formula; case; theory; remark; result
α-quartz SiO2(10-10) with 7.6 vicinal silanols per nm²; etch step (*O)3SiF + HF(g) + H2O(g) → (*O)2SiF2 + *OH + H2O(g) (HF breaking the Si-O back bond, with H2O as the proton's relay), 1.31 nm² cell; ωB97M-V//r²SCAN+rVV10; "not checked against measurements; the reference surface relaxed to a lower form"; "joint adsorption energy of both molecules prior to reaction, with negative values for bound states -1.26 eV; overall reaction energy, separated reactants to separated products 0.10 eV; ΔE (separated reactants → separated products, best site) -0.33 eV; reaction energy from the separated reactants to the adsorbed products, before desorption -0.38 eV"
Si(111) with one H bonded to every outermost Si atom; etch step (*Si)SiBr3 + HF(g) + H2O(g) → *SiH + H2O(g) + SiBr3F(g) (HF breaking the last Si-Si back bond, with H2O as the proton's relay), surface unit cell of 1.15 nm²; HSE06-D3(BJ)//r²SCAN+rVV10; not checked against measurements; "joint adsorption energy of both molecules prior to reaction, with negative values for bound states -0.72 eV; overall reaction energy, separated reactants to separated products -0.45 eV; reaction energy from the separated reactants to the adsorbed products, before desorption -1.03 eV; ΔE_des for both gaseous products 0.58 eV"
(0001) face of beta-Si3N4 bearing 6.0 fluorine atoms and 6.0 NH groups per square nanometer; etch step (*N)2(*NH)SiF + HF(g) + HF(g) → (*N)2SiF2···*NH2 + HF(g) (HF adding across the Si-N back bond (to *NH), with a second HF as the proton's relay), 1.50 nm² supercell; HSE06-D3(BJ)//r²SCAN+rVV10; not checked against measurements; "simultaneous adsorption energy of both reactant molecules (below zero when bound) -0.65 eV; overall reaction energy (isolated reactants to isolated products) 0.32 eV; reaction energy from separated reactants to adsorbed products -0.02 eV; desorption energy E_des of the volatile product 0.34 eV"